Task: estimate the LDA result for Sc-substituted wurtzite AlN (41.7% cation-site substitution) ((0001) film, +1% biaxial strain, one Al$_{28}$Sc$_{20}$N$_{48}$ SQS) (remark: not checked against measurements).
Answer: open-circuit longitudinal sound velocity along the c axis 7.96 km/s

Q: What does LDA give for wurtzite AlN with substitutional Mg (2.08% of cations) and substitutional O (2.08% of anions) (zero pressure, one Al$_{47}$MgN$_{47}$O SQS)?
A: The open-circuit longitudinal sound velocity along the c axis is 10.88 km/s.

Q: What does PBEsol give for Li and Ti co-doped wurtzite GaN (4.17% and 8.33% of cation sites, respectively) (zero pressure, one Ga$_{42}$Ti$_{4}$Li$_{2}$N$_{48}$ SQS) (remark: not checked against measurements)?
A: The open-circuit longitudinal sound velocity along the c axis is 7.69 km/s.

Task: estimate the PBEsol result for wurtzite GaN with Mg on 8.33% of the cation sites and Ge on 8.33% of the cation sites (stress-free, one quasi-random Ga40Mg4Ge4N48 cell) (remark: not checked against measurements).
Answer: open-circuit longitudinal sound velocity along the c axis 7.86 km/s

Task: estimate the r2SCAN result for Ga-substituted wurtzite Al$_{0.67}$Sc$_{0.33}$N (16.7% cation-site substitution) ((0001) film, +3% biaxial strain, one Al$_{24}$Sc$_{16}$Ga$_{8}$N$_{48}$ SQS) (remark: not checked against measurements).
Answer: open-circuit longitudinal sound velocity along the c axis 7.93 km/s

Task: estimate the r2SCAN+rVV10 result for wurtzite AlN with Mg on 4.17% of the cation sites and Ta on 2.08% of the cation sites (stress-free, one quasi-random Al45Mg2TaN48 cell).
Answer: open-circuit longitudinal sound velocity along the c axis 10.52 km/s

Q: What does LDA give for Sr and Si co-doped wurtzite GaN (8.33% and 8.33% of cation sites, respectively) (zero pressure, one Ga$_{40}$Sr$_{4}$Si$_{4}$N$_{48}$ SQS) (remark: not checked against measurements)?
A: The open-circuit longitudinal sound velocity along the c axis is 7.54 km/s.

Q: What does PBEsol give for Ca and Si co-doped wurtzite AlN (16.7% and 16.7% of cation sites, respectively) ((0001) film, -3% biaxial strain, one Al$_{32}$Ca$_{8}$Si$_{8}$N$_{48}$ SQS) (remark: not checked against measurements)?
A: The open-circuit longitudinal sound velocity along the c axis is 9.97 km/s.